* Bi3 F16 Li2 Tl1 in P-4: r2SCAN calculated band-gap energy 2.14 eV